Computed values

compound; symmetry; case; functional; remark; result
fcc-Cu(111)/C/fcc-Cu(111) with an interfacial C areal density of 3 nm⁻²; -; bottom-up layer sequence, 0° between close-packed rows, leads aligned with one another; DFT (r2SCAN); an idealized interface; electrons lost per unit area by the C (Bader analysis, negative if gained) -1.8 e/nm²
aqueous cleavage of the Si-O bond of C8H24O4Si4 (SMILES C[Si]1(C)O[Si](C)(C)O[Si:1](C)(C)[O:2][Si](C)(C)O1, between its mapped atoms) by acid hydrolysis with H3O⁺; -; 3 additional explicit water molecules, 1 M etchant, direct pathway without an adduct, not the lowest path found; r2SCAN-D4/SMD//B3LYP-D4; "this method missed its lab check; probably too high, as the hydronium must stay beside the bond"; Gibbs free energy barrier at 25 °C (largest rise from the reactants or any preceding minimum) 104.2 kJ/mol
amorphous InZnO_x (In/Zn = 5/1); -; "Zn atom (bonded to 5 O; 3.82 Å from the defect) at an O vacancy holding one H (charge +1; as H on metal; the missing O was bonded to 4 In; nearest metals In at 2.0 Å, In at 2.2 Å, In at 2.8 Å, In at 3.0 Å and In at 3.6 Å)"; DFT (r2SCAN); "not checked against measurements; a learned potential made the glass; without the cell's charged background, about 0.2 eV higher per unit of positive charge; with the core hole its sign may differ"; "initial-state zinc 1s core-electron binding energy minus its mean value in the film without defects 0.44 eV; Zn 1s binding energy shift without final-state effects, relative to the same atom in the absence of the defect 0.29 eV"
Si0.5Ge0.5(100)-(2×1), with one H on each dimer atom; -; recoil ejection of GeH from the surface, kick 25° from the outward normal at a random open azimuth to the group GeH as a whole, which has 2 Ge-Ge and 1 Ge-Si bonds to the surface and whose Ge lies 1.45 Å below the highest atom, 1.22 nm² cell at 0 K; DFT (r2SCAN); Bader's method divides the host's own bonds unreliably; "pre-recoil Bader charge QB of the Ge that receives the kick 0.20 e; mean partial charge from Bader analysis on the germanium attached to it before momentum transfer -0.21 e; mean partial charge from Bader analysis on the silicon attached to it before momentum transfer 0.81 e"
isolated system of one neutral bromine atom and one neutral palladium atom; -; lowest electronic state located, positive if the negative end points away from Pd; scalar-relativistic r2SCAN; -; "dipole moment μ at an interatomic distance of 1.3 Å 1.09 D; dipole moment μ at an interatomic distance of 1.4 Å 1.39 D; dipole moment μ at an interatomic distance of 1.5 Å 1.59 D; dipole moment μ at an interatomic distance of 1.6 Å 1.76 D; dipole moment μ at an interatomic distance of 1.8 Å 2.11 D; dipole moment μ at an interatomic distance of 2 Å 2.59 D"
CO2 surface species on a NbSi2(10-12) slab with silicon termination; -; -; detailed balance with unit sticking on rev-vdW-DF2; "this method missed its lab check on binding energies; the surface itself rearranges; some starts fell apart, so it may be short-lived"; "base-10 logarithm of the desorption rate constant in s⁻¹ at 200 °C 10.2; base-10 logarithm of the desorption rate constant in s⁻¹ at 300 °C 11.2; base-10 logarithm of the desorption rate constant in s⁻¹ at 400 °C 11.8"
the gas-phase reaction BH3(py) → BH3 + pyridine; -; py: pyridine; a collision-limit estimate on ωB97M(2)//PBE0-D3(BJ); not checked against measurements; "log10 of the upper limit to the high-pressure-limit rate constant (s⁻¹) at 200 °C 2.1; log10 of the upper limit to the high-pressure-limit rate constant (s⁻¹) at 300 °C 4.8; log10 of the upper limit to the high-pressure-limit rate constant (s⁻¹) at 400 °C 6.7"
Si(100)-(2×1), with one H on each dimer atom; -; "etch step (*O)(*Si)(*SiH)SiH + HCl(g) → (*O)(*Si)SiHCl + *SiH2 (HCl breaking the Si-Si dimer bond; O inserted in one of its back bonds), 1.18 nm² cell"; r2SCAN+rVV10; not checked against measurements; "initial-state adsorption energy E_ads (negative values indicate binding) -0.29 eV; reaction energy relative to the separated reactants -1.28 eV"
ruthenium; -; vacancy-assisted diffusion of substitutional cobalt on ruthenium sites, path: the lowest for long-range travel; DFT (r2SCAN); "a rival form or path lies close; the same calculation in PBEsol missed its lab check"; "lowest principal value of the migration dipole tensor, P_saddle − ⟨P_ground⟩ with the ground state averaged over its orientations (positive when it dilates the lattice) -0.2 eV; intermediate principal component of the activation elastic dipole, saddle point minus orientation-averaged ground state (positive if it expands the crystal) 1.0 eV; highest principal value of the activation elastic dipole tensor (saddle point minus orientation-averaged ground state, positive for expansion) 12.1 eV"
the aqueous conversion of [Ge(C3H4O3)(OH)2(H2O)] (trigonal bipyramidal, singlet, ligand bound by 1 alcohol O and 1 carboxyl O) to [Ge(C3H5O3)(OH)3] (tetrahedral, singlet, ligand bound by 1 alcohol O, protonated at carboxyl O); -; "balanced by liquid water; ligand, in any protonation state: L-lactate"; ωB97M-V/SMD//B3LYP-D4 with no outer waters; not checked against measurements; standard free energy change ΔG° at 25 °C 6.8 kJ/mol
c-boron phosphide; -; tungsten-for-boron substitution, q = -1, defect density 1×10²⁰ cm⁻³, without phonon-carrier scattering; HSE06 (partly with r2SCAN force constants) + T-matrix and Boltzmann transport; "the same calculation in r2SCAN missed its lab check on dopants that give free carriers; from a small supercell, whose images affect the defect strongly"; "mode-averaged phonon scattering rate at 1.5 THz due solely to defect-induced mass disorder 1.5 ns⁻¹; mode-averaged phonon scattering rate at 2 THz due solely to defect-induced mass disorder 6.4 ns⁻¹; mode-averaged phonon scattering rate at 3 THz due solely to defect-induced mass disorder 140 ns⁻¹; mode-averaged phonon scattering rate at 4 THz due solely to defect-induced mass disorder 690 ns⁻¹; mode-averaged phonon scattering rate at 6 THz due solely to defect-induced mass disorder 79 ns⁻¹; mode-averaged phonon scattering rate at 8 THz due solely to defect-induced mass disorder 70 ns⁻¹"
wurtzite AlN; P63mc; La migration by the vacancy mechanism, path: the lowest for long-range travel within one plane, on Al's site, paired with a vacancy of Al, charge -3; DFT (r2SCAN); not checked against measurements; "lowest principal value of the migration dipole tensor, P_saddle − ⟨P_ground⟩ with the ground state averaged over its orientations (positive when it dilates the lattice) -8.0 eV; intermediate principal component of the activation elastic dipole, saddle point minus orientation-averaged ground state (positive if it expands the crystal) -3.9 eV; highest principal value of the activation elastic dipole tensor (saddle point minus orientation-averaged ground state, positive for expansion) 17.1 eV"
a-TiO2 (4.1 OH/nm²); -; "reaction [C5H7O2]* + Ru(tmm)(CO)3 → [C5H7O2]Ru(tmm)(CO)2* + CO (Ru(tmm)(CO)3 = tricarbonyl(trimethylenemethane)ruthenium) at a full inhibitor layer of acetylacetone (enol) (bound by Hacac + OH* → C5H7O2* + H2O; 2.0 per nm²), slab cell with a surface area of 1.46 nm²"; r2SCAN+rVV10; "not checked against measurements; one patch of a glass that a learned potential made"; "saddle-point energy relative to the isolated reactants 1.06 eV; Ea from the adsorbed state 1.90 eV; energy change of reaction from isolated reactants to adsorbed products 0.91 eV; ΔE_rxn (separated reactants → separated products) 1.11 eV"
defect complex of an oxygen vacancy and an added hydrogen atom near the a-Al2O3/a-InGa3Zn2O8 heterointerface; -; d_int = 0.7 Å (in a-Al2O3, from interface #1); hybrid DFT (HSE06); "one site in one model; shallow levels aren't counted; the passivant doesn't stay bonded at the defect; includes a wider rearrangement of the stack"; most stable charge state over the full EF range of the a-InGa3Zn2O8 bandgap 3 e
B-doped layered hexagonal GaN (4.17% of cation sites, layers held flat); -; +2% biaxial strain relative to the wurtzite phase's (0001) plane, one Ga46B2N48 SQS cell; r2SCAN+rVV10; -; "cell volume divided by the number of cation sites 22.13 Å^3; c/a axial ratio 1.540; (σxx + σyy)/2 with z along the plane normal, tensile positive -5.4 GPa"
diamond-cubic Ge; Fd-3m; Ni on Ge's site, net spin 1 μB at charge -1 and 2 μB at charge -2; DD-r2SCAN + one-dimensional multiphonon theory with HSE06 coupling; "the spin is unsure; other routes probably dominate; such values missed their lab check badly, and real capture can be far faster"; electron-capture cross section of the -1 charge state at 300 K, direct multiphonon process 2e-20 cm²
AlCl2⁺ formation from gaseous AlHCl2⁺ by neutral loss of H; -; -; ωB97M-V//ωB97X-D3(BJ); not checked against measurements; D(0 K) 0.22 eV
fluorinated (010)-oriented beta-phase Ga2O3, fluorine areal density 11.6×10¹⁴ cm⁻²; -; reaction Ga(py)2* + 3 F* → Ga vacancy + GaF3(py)2(g) (py = pyridine) at a top Ga atom (originally bonded to 3 F and 2 O), A = 1.37 nm² per surface cell; HSE06-D3(BJ)//r2SCAN+rVV10; "not checked against measurements; a state may be metastable; crowded by its periodic images; the surface is metastable, as it has a lower form"; E_des of the etch product 4.02 eV
gaseous GeH3(NEtMe)⁺; -; doublet, cation of: (ethylmethylamino)germane; ωB97X-D3(BJ); -; "centre-to-ligand Ge–H distance 1.524 Å; r(Ge-N) 1.946 Å; smallest H–Ge–H valence angle 115 degrees; max. bond angle H-Ge-H 116 degrees; smallest angle between Ge–H and Ge–N bonds at the same Ge atom 102 degrees; max. bond angle H-Ge-N 103 degrees"
single Mn adatom on monolayer h-BN; -; prior to any reaction with the substrate; r2SCAN+rVV10; this method missed its lab check; binding energy relative to the free atom (positive = bound) 0.17 eV
pre-reactive complex for the oxidative addition reaction Ru(CO)3 + HCl → RuHCl(CO)3 in the gas phase; -; 2S+1 = 1; PW6B95-D3(BJ)//ωB97X-D3(BJ); not checked against measurements; enthalpy relative to the separated reactants at 298 K -63.9 kJ/mol
perovskite-structured CaTiO3; -; (001)-oriented film under -3% biaxial strain, space group Pm, pseudocubic axes with a ≤ b; DFT-LDA; "not checked against measurements; the cell is polar, so this may be a frozen ferroelectric's response"; ionic polarisation (point-charge model, formal valences) 16.6 μC cm⁻²
fluorinated m-HfO2(-111) with 18.3 F/nm²; -; ligand transfer F* + AlCl3 → Cl* + AlFCl2, which hands Cl to a top Hf atom (originally bonded to 5 F and 3 O), A = 1.31 nm² per surface cell; rev-vdW-DF2//r2SCAN+rVV10; "not checked against measurements; the starting site has a lower form; the surface is metastable, as it has a lower form"; initial-state adsorption energy E_ads (negative values indicate binding) -1.09 eV
polar orthorhombic (Pca21) Hf0.5Zr0.5O2 with Gd on 6.25% of the cation sites and compensating vacancies on 1.56% of the O sites; -; -3% biaxial strain relative to the polar phase's (001) plane, lowest-energy orientation for this phase, one Hf15Zr15Gd2O63 SQS cell; DFT-LDA; not checked against measurements; energy referenced to the polar Pca21 film -61.7 meV per formula unit